First-principles data

crystal; functional; remark; result
a-HfO2 covered by HfV; DFT-r2SCAN; a learned potential made the glass; "separated-electrode WF 3.627 eV; unrelaxed work of separation 3.829 J m-2"
crystalline Ta3AlN4 on amorphous HfO2 with 4.5 O/nm² between them; DFT-r2SCAN; a learned potential made the glass; separated-electrode WF 6.085 eV
a-HfO2 covered by largely disordered Zn3Mo, with 7 interfacial O atoms per nm²; DFT-r2SCAN; a learned potential made the glass; separated-electrode WF 4.861 eV
a-ZrO2 covered by crystalline VC; DFT-r2SCAN; a learned potential made the glass; "separated-electrode WF 4.168 eV; unrelaxed work of separation 1.373 J m-2"
a-ZrO2 covered by Co3Al; DFT-r2SCAN; a learned potential made the glass; "separated-electrode WF 4.234 eV; unrelaxed work of separation 2.075 J m-2"
a-HfO2 covered by BaCo; DFT-r2SCAN; a learned potential made the glass; "separated-electrode WF 2.271 eV; unrelaxed work of separation 2.204 J m-2"
a-HfO2 covered by crystalline Hf3ZrN4, with 4.5 interfacial O atoms per nm²; DFT-r2SCAN; a learned potential made the glass; separated-electrode WF 5.381 eV
a-HfO2 covered by crystalline NbPt; DFT-r2SCAN; a learned potential made the glass; "separated-electrode WF 4.484 eV; unrelaxed work of separation 3.556 J m-2"